Q: What does HISS give for H_i near the a-Al2O3/a-Si3N4 interface (amorphous Al2O3 layer, 4.6 Å away from interface 1, bonded to 1 oxygen when the charge is +1 and to 1 aluminum when it is -1) (remark: one site in one model; its depth differs with its charge; the same calculation in HSE06 missed its lab check)?
A: The transition level above valence band of amorphous Si3N4 (+1/-1) is 1.72 eV.

Task: estimate the DFT-r2SCAN result for N interstitial defect near the interface between SiO2 and the underlying Si3N4 (a-Si3N4, distance to interface 1 = 1.3 Å, q = +1: bonds to 1 N + 1 Si, q = -1: bonds to 1 N + 2 Si) (remark: one site in one model; the same calculation in HSE06 missed its lab check).
Answer: transition level above valence band of amorphous Si3N4 (0/-1) 2.03 eV

Task: estimate the DFT-HSE06 result for an N vacancy near the interface of Si3N4 on polar Al0.25Ga0.75N surfaces (1.4 Å into the Al0.25Ga0.75N from interface 1, the metal face, (0001), of Al0.25Ga0.75N against Si3N4, site bonded to 4 Ga) (remark: one site in one model; this method missed its lab check).
Answer: transition level above valence band of amorphous Si3N4 (+1/0) 2.51 eV, transition level below conduction band of amorphous Si3N4 (+1/0) 1.93 eV, transition level above valence band of Al0.25Ga0.75N (0/-1) 3.48 eV, transition level below conduction band of Al0.25Ga0.75N (0/-1) 0.24 eV, transition level above valence band of amorphous Si3N4 (0/-1) 2.73 eV and transition level below conduction band of amorphous Si3N4 (0/-1) 1.72 eV